DFT-r2SCAN run on Ca2AuSn in P4/mmm (remark: doubtful) finished: average electron speed at the Fermi level = 7.372 10⁵ m/s
DFT-r2SCAN run on MgSc2Ir in P4/mmm (remark: doubtful) finished: average electron speed at the Fermi level = 4.125 10⁵ m/s
DFT-HSE06 run on Ag2AuIn in F-43m (remark: doubtful) finished: average electron speed at the Fermi level = 15.30 10⁵ m/s
DFT-r2SCAN run on ZrS in P4/nmm (remark: doubtful) finished: average electron speed at the Fermi level = 4.759 10⁵ m/s
DFT-HSE06 run on Ba3La in Pmm2 (remark: doubtful) finished: average electron speed at the Fermi level = 2.219 10⁵ m/s
DFT-HSE06 run on Pt2AgZn in P4/mmm (remark: doubtful) finished: average electron speed at the Fermi level = 11.65 10⁵ m/s
DFT-HSE06 run on Ta2NbIn in P4/mmm (remark: doubtful) finished: average electron speed at the Fermi level = 4.195 10⁵ m/s
MS-B86bl run on CaSn2Sb in P4/mmm, (001) plane strained biaxially by -3% (remark: doubtful) finished: average electron speed at the Fermi level = 7.901 10⁵ m/s, strain energy per atom = 13.23 meV per atom
BEEF-vdW run on PtCd3 in P4/mmm, keeping the PtAu3 lattice (remark: doubtful) finished: average electron speed at the Fermi level = 8.719 10⁵ m/s
DFT-HSE06 run on Zr2CuSn in P4/mmm, keeping the Ti2CuSn lattice (remark: doubtful) finished: average electron speed at the Fermi level = 4.389 10⁵ m/s
BEEF-vdW run on RuAu3 in Pm-3m finished: average electron speed at the Fermi level = 2.416 10⁵ m/s
SCAN+rVV10 run on α-Ta2C (remark: doubtful) finished: average electron speed at the Fermi level = 4.496 10⁵ m/s
DFT-r2SCAN run on La2Au in P-3m1 (remark: doubtful) finished: average electron speed at the Fermi level = 3.065 10⁵ m/s
HSEsol run on alpha-NiS (remark: doubtful) finished: average electron speed at the Fermi level = 4.290 10⁵ m/s
AM05 run on β-TiIr in Pm-3m (remark: doubtful) finished: average electron speed at the Fermi level = 2.990 10⁵ m/s
SCAN run on ordered BaGa0.5Al0.5 in R3m, (0001) plane strained biaxially by +4.5% (remark: doubtful) finished: average electron speed at the Fermi level = 2.521 10⁵ m/s